Calculated properties

| Formula | Space group | Method | Result |
|---|---|---|---|
| VO₂ | C2/m, monoclinic | r2SCAN+U | effective mass of electrons 1.40 mₑ |
| Li₂(N₂H₄)(BH₄)₂ | P2₁2₁2₁, orthorhombic | r2SCAN+rVV10 | compression modulus 16 GPa |
| BaYbCdP2 | Cmc21 | r2SCAN+rVV10 | opaque-surface solar absorptance α_sol 69 %; visible light transmission (VLT) through a 10 nm film 50 %; width of the energy range where the principal components of Re ε differ in sign 0.00 eV; average interband dielectric loss factor ε″ over the 800–2500 nm band 6.0 |
| Y₈NiAu₂ | C2/m, monoclinic | r2SCAN meta-GGA | maximum spin moment within an atomic sphere 0.55 μ_B |
| Ba₅Al₅Pb | P-6m2, hexagonal | r2SCAN meta-GGA | Re εr at 633 nm wavelength 1.8; dielectric loss factor ε″ at 633 nm wavelength 20 |
| SrGeRuO₅ | C2/c, monoclinic | r2SCAN meta-GGA | molecular-field ordering temperature 805 K; Curie–Weiss temperature -696 K; total magnon bandwidth W_mag 333 meV; spin-wave velocity along the fastest direction 190 km s⁻¹ |
| Sr4HfTi3O12 | Cmmm | r2SCAN meta-GGA | electric field gradient Vzz at Sr -0.118 ×10²¹ V/m²; quadrupole asymmetry parameter for strontium 0.66; absolute value of the nuclear quadrupole coupling constant of strontium 0.873 MHz; frequency of the uppermost Sr NQR line 0.140 MHz; electric field gradient Vzz at Hf -21.3 ×10²¹ V/m²; quadrupole asymmetry parameter for hafnium 0.37 |
| CaMo(BO₃)₂ | C2/c, monoclinic | r2SCAN+U | energy offset ΔE to the next same-spin valence band 0.07 eV |
| Sn₆As₂Te₃Se | C2/m, monoclinic | r2SCAN+rVV10 | elastic constant C11 110 GPa; elastic constant C12 23.7 GPa; elastic constant C13 27.5 GPa; elastic constant C22 91.0 GPa; elastic constant C23 59.8 GPa; elastic constant C33 83.2 GPa |
| ErGa | Cmcm, orthorhombic | r2SCAN meta-GGA | magnetic moment at the erbium sites with 4f moments omitted 0.08 μ_B |
| CoC4O4·6H2O | P21/c | r2SCAN+U+rVV10 | average volume per atom 8.5 Å^3/atom |
| La8O5N3 | R-3m | r2SCAN meta-GGA | mean atoms-in-molecules (AIM) basin volume for La 20.6 Å³; mean atoms-in-molecules (AIM) basin volume for O 13.9 Å³; mean atoms-in-molecules (AIM) basin volume for N 15.7 Å³ |
| NbCoRh | Ima2, orthorhombic | r2SCAN meta-GGA | nearest-neighbour spacing d(Co–Co) 2.36 Å; nearest-neighbour Nb–Co distance 2.54 Å; nearest-neighbour Co–Rh distance 2.57 Å |
| YMgPd₄Ga₂ | P4/mmm, tetragonal | r2SCAN meta-GGA | E_f -0.74 eV/atom |
| C₉H₆O₄Zn | P2₁/c, monoclinic | r2SCAN+rVV10 | effective mass of electrons 4.10 mₑ |
| ZrVF₆ | Fm-3m, cubic | HSE06 hybrid DFT | calculated minimum direct band gap 3.43 eV |
| Y₄ZnAl₃ | P4/mmm, tetragonal | r2SCAN meta-GGA | 4d-projected electron count per Y site in the occupied bands 2.3; yttrium 4d band centre (filled states only, Fermi level at zero) -1.95 eV; 3d-projected electron count per Zn site in the occupied bands 9.9; zinc 3d band centre (filled states only, Fermi level at zero) -7.23 eV; 3p-projected electron count per Al site in the occupied bands 2.2; aluminum 3p band centre (filled states only, Fermi level at zero) -2.11 eV |
| Cs₂H₆TeO₆Cl₂ | P2₁/c, monoclinic | r2SCAN meta-GGA | bandgap (r2SCAN, SOC not included) 4.29 eV |
| HfTaV₂Ge₂ | P4mm, tetragonal | r2SCAN meta-GGA | magnetization M 0.00 μB per atom |
| TlSrSbI₆ | P312, trigonal | r2SCAN+rVV10 shifted to the HSE06 gap | RI (long-wavelength limit) 2.32; electronic contribution to the dielectric constant 5.40; refractive index at 589 nm 2.58; double refraction at long wavelengths 0.007; Δn at 589 nm 0.011; threshold energy for direct absorption of 1 per micrometer 2.78 eV |
| Ca₃Ni₄Al₂ | C2/m, monoclinic | r2SCAN meta-GGA | ωp 4.01 eV; rms band velocity at the Fermi level 4.52 ×10⁵ m/s; electrical resistivity times electron MFP 15.0 ×10⁻¹⁶ Ω m²; lowest free-carrier plasma energy 2.29 eV; ωp,max 5.50 eV; ρ0λ along the best axis 8.92 ×10⁻¹⁶ Ω m² |
| NbVPd₂ | P4/mmm, tetragonal | r2SCAN meta-GGA | E_f -0.25 eV/atom |
| La₆MnSb₂ | P-62m, hexagonal | r2SCAN+rVV10 | DOS(EF) (with SOC) 0.62 per eV per atom |
| TiTaMn2 | P4/mmm | r2SCAN meta-GGA | magnetization 0.13 T; spin polarization at the Fermi level -54 % |